DFT results

* Ag$_2$Cd (Immm, orthorhombic), +2.4% (001) biaxial strain, out-of-plane dimension fixed: PBE calculated band-gap energy 0.0 eV
* GeHf5N8 (I-4), +2% biaxial strain in the (001) plane: PBEsol calculated band-gap energy 1.8 eV
* MgAl$_2$SnO$_6$ (R32, rhombohedral), pressurized to 12 GPa: HSE06@PBE calculated band-gap energy 3.5 eV
* corundum-type gallium oxide: HSE06@PBE calculated band-gap energy 4.4 eV; vs experiment: band gap 5.1 eV (α, corundum)
* AlInO$_3$ (R$\bar{3}$, rhombohedral): PBEsol calculated band-gap energy 2.6 eV
* Pt$_3$Zn$_3$Ga$_2$ (Pmm2, orthorhombic): PBEsol calculated band-gap energy 0.0 eV
* Cu2MgHfO4 (P-3m1): HSE06 (remark: doubtful: the step to a band edge, which was taken from another method's bands, may not hold here) calculated band-gap energy 0.5 eV
* Sn2Si3Ge4C (P3m1): PBEsol calculated band-gap energy 0.0 eV
* BaPbZr$_2$O$_6$ (Amm2, orthorhombic): LDA calculated band-gap energy 3.3 eV
* LiNO₃ (R3̄c), [112̄0] axis strained uniaxially by +2.25%: HSE06@PBE calculated band-gap energy 5.2 eV
* PrBiSe$_2$Cl$_2$ (P4mm, tetragonal), in the unit cell of PrBiTe$_2$Cl$_2$: HSE06 calculated band-gap energy 2.0 eV
* TaTiRe$_2$ (P2/m, monoclinic), ε$_{biax}$ = -1% in the (001) plane: LDA calculated band-gap energy 0.0 eV